First-principles data

Compound	Case	Functional	Remark	Result
reaction Si3H8* + Cl* → SiH3SiH2SiH2* + HCl* on Ni/Si-terminated NiSi(111) precovered with 6.9 Cl per nm²	slab cell with a surface area of 1.16 nm²	harmonic transition-state theory on optB88-vdW//rev-vdW-DF2	the same calculation in rev-vdW-DF2 missed its lab check on clean surfaces' barriers; the surface itself rearranges	300 °C reverse rate constant per site at unit coverages, log10(k/s⁻¹) 2.1
reaction NiCp(NO)* → Ni(Cp)* + NO* on Al-terminated NiAl(100)	-	harmonic transition-state theory on rev-vdW-DF2	this method missed its lab check on barriers; it probably has a faster way to split; no saddle, as the path falls straight to the products	300 °C reverse rate constant per site at unit coverages, log10(k/s⁻¹) -1.5; log10 of the reactive sticking coefficient at 300 °C 0.0
RhCl(CO)* dissociation into RhCl* and CO* on O-precovered Rh(211) (15.0 O/nm²)	slab cell with a surface area of 1.07 nm²	harmonic transition-state theory on r2SCAN+rVV10//rev-vdW-DF2	the same calculation in rev-vdW-DF2 missed its lab check on clean surfaces' barriers; the surface itself rearranges; the layer rearranges into a higher form than its reference, and a lower one may exist; an adsorbed state may be short-lived; the search may have missed a lower arrangement of the layer; the slab's lower magnetic state isn't used	300 °C reverse rate constant per site at unit coverages, log10(k/s⁻¹) -2.9
elementary step Hf(NH3)I3* → HfI3* + NH3* on HfN(100) with mixed Hf/N termination	-	harmonic transition-state theory on RPBE//rev-vdW-DF2	a lower minimum than the products' lies just after the saddle	300 °C reverse rate constant per site at unit coverages, log10(k/s⁻¹) 7.0
step HCOOH* → COOH* + H* on TMM-precovered Ru(10-15) (2.2 TMM/nm²)	1.35 nm² cell, tmm: trimethylenemethane	harmonic transition-state theory on RPBE//rev-vdW-DF2	the layer rearranges into a lower form than its reference; the layer has a lower arrangement that the search missed; the barrier may be too high, as the path starts above the reactants' lowest state; counts from the reactant's rearranged layer; the top may be too high, as its layer is in a higher form than the reactant's; the search may have missed a lower arrangement of the layer	300 °C reverse rate constant per site at unit coverages, log10(k/s⁻¹) 3.2
transfer of the cyclic C(CH2)CHCHCHCH ligand from adsorbed Pt(cyclo[C(CH2)CHCHCHCH])(CH3)3 to the Pt(111) surface, giving Pt(CH3)3* and cyclo[C(CH2)CHCHCHCH]*	-	harmonic transition-state theory on optB88-vdW//rev-vdW-DF2	the same calculation in rev-vdW-DF2 missed its lab check on barriers	300 °C reverse rate constant per site at unit coverages, log10(k/s⁻¹) -0.1
the reaction Zn(Me-amd)(C2H5)* → Zn(Me-amd)* + C2H5* on Co(0001)	Me-amd: N,N'-dimethylacetamidinate	harmonic transition-state theory on optB88-vdW//rev-vdW-DF2	the same calculation in rev-vdW-DF2 missed its lab check on barriers; an earlier saddle may be higher; a reactant or product has no intact minimum	300 °C reverse rate constant per site at unit coverages, log10(k/s⁻¹) 3.8
reaction SiH2Cl2* → SiH2Cl* + Cl* on Si-terminated TaSi2(10-12) precovered with 3.9 N(CH3)2 per nm²	slab cell with a surface area of 1.53 nm²	harmonic transition-state theory on rev-vdW-DF2	this method missed its lab check on clean surfaces' barriers; the layer rearranges into a higher form than its reference, and a lower one may exist; further bonds break past the saddle	300 °C reverse rate constant per site at unit coverages, log10(k/s⁻¹) 2.4; log₁₀ of the reaction probability per gas-surface collision at 300 °C, without blocking by the layer -8.1
reaction N2H4* + I* → NH2NH* + HI* on Mo(110) precovered with 5.3 I per nm²	slab cell with a surface area of 1.12 nm²	harmonic transition-state theory on rev-vdW-DF2	this method missed its lab check on clean surfaces' barriers; the barrier may be too high, as the path starts above the reactants' lowest state	300 °C reverse rate constant per site at unit coverages, log10(k/s⁻¹) 4.9
Ir(C2H4)2(ads) → Ir(C2H4)(ads) + C2H4(ads) on Ir(100)	-	harmonic transition-state theory on optB88-vdW//rev-vdW-DF2	the same calculation in rev-vdW-DF2 missed its lab check on barriers	300 °C reverse rate constant per site at unit coverages, log10(k/s⁻¹) 8.5
I elimination from adsorbed SiH2I2 to adsorbed SiH2I on Si-terminated IrSi(011) (lattice axes b < a < c) carrying 7.6 preadsorbed Si/nm²	slab cell with a surface area of 1.57 nm²	harmonic transition-state theory on optB88-vdW//rev-vdW-DF2	the same calculation in rev-vdW-DF2 missed its lab check on clean surfaces' barriers; the surface itself rearranges; DFT didn't follow the whole path	300 °C reverse rate constant per site at unit coverages, log10(k/s⁻¹) 1.7
reaction Ti(CH3)2Cp2* → Ti(CH2)(CH3)Cp2* + H* on Si/Ti-terminated Ti5Si3(0001)	-	harmonic transition-state theory on RPBE//rev-vdW-DF2	a bond is so stretched that an adsorbate may be little more than its pieces; the program warned about an electronic state; an adsorbate's ring lies on the surface, and has nearly left its metal; only an estimate, as no saddle converged	300 °C reverse rate constant per site at unit coverages, log10(k/s⁻¹) -2.7
reaction Pt(CH3)2(Cp)* → Pt(CH3)(Cp)* + CH3* on Si-terminated PtSi(011) (axes b < a < c)	-	harmonic transition-state theory on r2SCAN+rVV10//rev-vdW-DF2	the same calculation in rev-vdW-DF2 missed its lab check on barriers; the surface itself rearranges	300 °C reverse rate constant per site at unit coverages, log10(k/s⁻¹) -3.3
reaction HfCpCl3* → Hf(cyclo[CCHCHCHCH])Cl3* + H* on Si-terminated HfSi(210) (axes b < c < a)	-	harmonic transition-state theory on RPBE//rev-vdW-DF2	an adsorbate's ring lies on the surface, and has nearly left its metal; the barrier may be too low, as DFT didn't follow the whole path	300 °C reverse rate constant per site at unit coverages, log10(k/s⁻¹) 10.5
formation of W* and Cl* from WCl* on Si-terminated tetragonal WSi2(112) precovered with 14.5 × 10¹⁴ O atoms/cm²	slab cell with a surface area of 1.24 nm²	harmonic transition-state theory on rev-vdW-DF2	this method missed its lab check on clean surfaces' barriers; the surface itself rearranges; the layer rearranges into a higher form than its reference, and a lower one may exist; an adsorbed state may be short-lived; the layer has a lower arrangement that the search missed; the barrier may be too high, as the path starts above the reactants' lowest state; may include a further rebuilding of the surface; no saddle, and the path may rise further	300 °C reverse rate constant per site at unit coverages, log10(k/s⁻¹) -4.5
reaction NiCl* → Ni* + Cl* on Ni-terminated δ-Ni2Si(100) (axes b < a < c) precovered with 15.3 Si per nm²	slab cell with a surface area of 1.05 nm²	harmonic transition-state theory on optB88-vdW//rev-vdW-DF2	the same calculation in rev-vdW-DF2 missed its lab check on clean surfaces' barriers; the barrier may be far too high, as the path may not begin at the reactant's lowest pose	300 °C reverse rate constant per site at unit coverages, log10(k/s⁻¹) 5.5